tetragonal Ca4K4AsP3 (space group I4mm); MACE-MPA-0 (machine-learned potential); polycrystalline shear modulus in the Voigt-Reuss-Hill approximation 10.38 GPa; Young's modulus (Voigt–Reuss–Hill average) 27.21 GPa; highest Γ-point phonon frequency of the simulation cell 249.5 cm^-1; mixing energy relative to KCaAs and KCaP in the P4/nmm structure 2.804 meV/atom; Poisson's ratio ν_H in the Hill approximation 0.311; polycrystalline longitudinal sound velocity 4.208 km/s
tetragonal AlTa5Si2 (space group I4/mcm); PET-OMAD-S (machine-learned potential); polycrystalline shear modulus in the Voigt-Reuss-Hill approximation 113.1 GPa; Young's modulus (Voigt–Reuss–Hill average) 283.3 GPa; elastic stiffness constant C11 358.6 GPa; elastic stiffness constant C12 103.1 GPa; elastic stiffness constant C13 119.7 GPa; elastic stiffness constant C33 317.5 GPa
monoclinic ZrSnBr6 (space group C2/m); rVV10; polycrystalline shear modulus in the Voigt-Reuss-Hill approximation 9.50 GPa; Young's modulus (Voigt–Reuss–Hill average) 24.70 GPa; Poisson's ratio ν_H in the Hill approximation 0.299
monoclinic calcium pyroniobate (space group C2/m); DFT-PBEsol; polycrystalline shear modulus in the Voigt-Reuss-Hill approximation 29.80 GPa; Young's modulus (Voigt–Reuss–Hill average) 80.64 GPa; Poisson's ratio ν_H in the Hill approximation 0.353; polycrystalline longitudinal sound velocity 6.031 km/s; polycrystalline shear wave velocity 2.873 km/s
rhombohedral ZnCd4SeTe4 (space group R3m); Stillinger-Weber (force field); polycrystalline shear modulus in the Voigt-Reuss-Hill approximation 21.68 GPa; Young's modulus (Voigt–Reuss–Hill average) 56.38 GPa; elastic stiffness constant C11 80.63 GPa; elastic stiffness constant C12 33.38 GPa; elastic stiffness constant C13 29.29 GPa; elastic stiffness constant C33 78.34 GPa
hexagonal CuSc6Te2 (space group P-62m); MACE-MPA-0 (machine-learned potential); polycrystalline shear modulus in the Voigt-Reuss-Hill approximation 33.90 GPa; Young's modulus (Voigt–Reuss–Hill average) 87.00 GPa; elastic stiffness constant C11 101.4 GPa; elastic stiffness constant C12 49.36 GPa; elastic stiffness constant C13 48.86 GPa; elastic stiffness constant C33 104.9 GPa
Ag4Zn2TiGeSe8 (space group C2); PET-MAD-S 1.6 (machine-learned potential); polycrystalline shear modulus in the Voigt-Reuss-Hill approximation 13.56 GPa; Young's modulus (Voigt–Reuss–Hill average) 37.43 GPa; highest Γ-point phonon frequency of the simulation cell 315.8 cm^-1; mixing energy relative to Ag2ZnGeSe4 and Ag2ZnTiSe4 in the I-4 structure -1.034 meV/atom; Poisson's ratio ν_H in the Hill approximation 0.380; polycrystalline longitudinal sound velocity 3.576 km/s
hexagonal AlCu3Ti2 (space group P6_3/mmc); MACE-MPA-0 (machine-learned potential); polycrystalline shear modulus in the Voigt-Reuss-Hill approximation 58.84 GPa; Young's modulus (Voigt–Reuss–Hill average) 153.7 GPa; elastic stiffness constant C11 229.3 GPa; elastic stiffness constant C12 90.74 GPa; elastic stiffness constant C13 86.63 GPa; elastic stiffness constant C33 203.2 GPa
tetragonal NiPd4 (space group I4/mmm); SevenNet-0 (machine-learned potential); polycrystalline shear modulus in the Voigt-Reuss-Hill approximation 50.96 GPa; Young's modulus (Voigt–Reuss–Hill average) 138.9 GPa; elastic stiffness constant C11 264.4 GPa; elastic stiffness constant C12 83.76 GPa; elastic stiffness constant C13 157.3 GPa; elastic stiffness constant C33 193.3 GPa
hexagonal Cu3Cd2Si (space group P6_3/mmc); MACE-MPA-0 (machine-learned potential); polycrystalline shear modulus in the Voigt-Reuss-Hill approximation 41.84 GPa; Young's modulus (Voigt–Reuss–Hill average) 110.2 GPa; elastic stiffness constant C11 142.1 GPa; elastic stiffness constant C12 67.83 GPa; elastic stiffness constant C13 69.35 GPa; elastic stiffness constant C33 217.5 GPa
tetragonal Li5NaTe2F2 (space group I4/mmm); PET-MAD-S 1.6 (machine-learned potential); polycrystalline shear modulus in the Voigt-Reuss-Hill approximation 31.64 GPa; Young's modulus (Voigt–Reuss–Hill average) 75.23 GPa; highest Γ-point phonon frequency of the simulation cell 428.9 cm^-1; mixing energy relative to Na3TeF and Li3TeF in the Pm-3m structure 20.50 meV/atom; Poisson's ratio ν_H in the Hill approximation 0.189; polycrystalline longitudinal sound velocity 4.728 km/s
tetragonal Ga4PdNiCo4Ir2Mn4 (space group I-42m); MACE-MPA-0 (machine-learned potential); polycrystalline shear modulus in the Voigt-Reuss-Hill approximation 69.39 GPa; Young's modulus (Voigt–Reuss–Hill average) 184.5 GPa; highest Γ-point phonon frequency of the simulation cell 251.0 cm^-1; mixing energy relative to Mn2IrCo2NiGa2 and Mn2IrCo2PdGa2 in the P-4m2 structure -0.878 meV/atom; Poisson's ratio ν_H in the Hill approximation 0.330; polycrystalline longitudinal sound velocity 5.155 km/s
tetragonal Mg4K2Cs2SbAs3 (space group I4mm); PET-MAD-S 1.6 (machine-learned potential); polycrystalline shear modulus in the Voigt-Reuss-Hill approximation 15.13 GPa; Young's modulus (Voigt–Reuss–Hill average) 36.45 GPa; highest Γ-point phonon frequency of the simulation cell 316.6 cm^-1; mixing energy relative to CsKMg2Sb2 and CsKMg2As2 in the P4mm structure 11.72 meV/atom; Poisson's ratio ν_H in the Hill approximation 0.205; polycrystalline longitudinal sound velocity 3.389 km/s
orthorhombic Pt5Co4Fe (space group Pmmm); EAM (force field); polycrystalline shear modulus in the Voigt-Reuss-Hill approximation 64.56 GPa; Young's modulus (Voigt–Reuss–Hill average) 177.2 GPa; Poisson's ratio ν_H in the Hill approximation 0.372; polycrystalline longitudinal sound velocity 4.407 km/s; polycrystalline shear wave velocity 1.987 km/s; Debye temperature Θ_D from the average sound velocity 284.7 K
MgLa2HfO6 (space group P21/c); DFT-PBEsol; polycrystalline shear modulus in the Voigt-Reuss-Hill approximation 76.73 GPa; Young's modulus (Voigt–Reuss–Hill average) 196.4 GPa; Poisson's ratio ν_H in the Hill approximation 0.280
orthorhombic ordered Cs0.75Na0.25Te (space group Immm); PET-MAD-S 1.6 (machine-learned potential); polycrystalline shear modulus in the Voigt-Reuss-Hill approximation 5.24 GPa; Young's modulus (Voigt–Reuss–Hill average) 13.70 GPa; Poisson's ratio ν_H in the Hill approximation 0.307; polycrystalline longitudinal sound velocity 2.199 km/s; polycrystalline shear wave velocity 1.160 km/s; Debye temperature Θ_D from the average sound velocity 105.0 K
monoclinic SnLa2SrO6 (space group P2_1/c); MACE-MPA-0 (machine-learned potential); polycrystalline shear modulus in the Voigt-Reuss-Hill approximation 39.43 GPa; Young's modulus (Voigt–Reuss–Hill average) 101.3 GPa; Poisson's ratio ν_H in the Hill approximation 0.285; polycrystalline longitudinal sound velocity 4.694 km/s; polycrystalline shear wave velocity 2.573 km/s; Debye temperature Θ_D from the average sound velocity 337.7 K
tetragonal NbTi2Ge2 (space group P4/mbm); SevenNet-0 (machine-learned potential); polycrystalline shear modulus in the Voigt-Reuss-Hill approximation 41.46 GPa; Young's modulus (Voigt–Reuss–Hill average) 113.0 GPa; elastic stiffness constant C11 220.8 GPa; elastic stiffness constant C12 118.6 GPa; elastic stiffness constant C13 108.5 GPa; elastic stiffness constant C33 151.4 GPa
Cu2CdGeS3Se (space group Cm); DFT-PBEsol; polycrystalline shear modulus in the Voigt-Reuss-Hill approximation 28.06 GPa; Young's modulus (Voigt–Reuss–Hill average) 75.00 GPa; Poisson's ratio ν_H in the Hill approximation 0.337; polycrystalline longitudinal sound velocity 4.758 km/s; polycrystalline shear wave velocity 2.362 km/s
CdZnTe2 (space group I-42d); PET-OMat-S (machine-learned potential); polycrystalline shear modulus in the Voigt-Reuss-Hill approximation 17.43 GPa; Young's modulus (Voigt–Reuss–Hill average) 45.34 GPa; elastic stiffness constant C11 52.93 GPa; elastic stiffness constant C12 31.28 GPa; elastic stiffness constant C13 30.53 GPa; elastic stiffness constant C33 51.35 GPa
triclinic BiLa4Sb2Te (space group P-1); PET-OMat-S (machine-learned potential); polycrystalline shear modulus in the Voigt-Reuss-Hill approximation 26.18 GPa; Young's modulus (Voigt–Reuss–Hill average) 66.82 GPa; highest Γ-point phonon frequency of the simulation cell 133.2 cm^-1; Poisson's ratio ν_H in the Hill approximation 0.276; polycrystalline longitudinal sound velocity 3.561 km/s; polycrystalline shear wave velocity 1.980 km/s
tetragonal CuBS2 (space group I-42d); DFT (r2SCAN); polycrystalline shear modulus in the Voigt-Reuss-Hill approximation 69.19 GPa; Young's modulus (Voigt–Reuss–Hill average) 174.7 GPa; elastic stiffness constant C11 187.7 GPa; elastic stiffness constant C12 87.78 GPa; elastic stiffness constant C13 93.22 GPa; elastic stiffness constant C33 179.1 GPa
orthorhombic ZrFe2SrO6 (space group Pmn2_1); rigid-ion Morse (force field) (remark: not the ground state); polycrystalline shear modulus in the Voigt-Reuss-Hill approximation 85.11 GPa; Young's modulus (Voigt–Reuss–Hill average) 220.1 GPa; Poisson's ratio ν_H in the Hill approximation 0.293; polycrystalline longitudinal sound velocity 7.123 km/s; polycrystalline shear wave velocity 3.854 km/s; Debye temperature Θ_D from the average sound velocity 572.3 K
rhombohedral ScCsS2 (space group R3m); PET-OMat-S (machine-learned potential); polycrystalline shear modulus in the Voigt-Reuss-Hill approximation 25.38 GPa; Young's modulus (Voigt–Reuss–Hill average) 64.14 GPa; elastic stiffness constant C11 79.38 GPa; elastic stiffness constant C12 28.22 GPa; elastic stiffness constant C13 22.69 GPa; elastic stiffness constant C33 102.1 GPa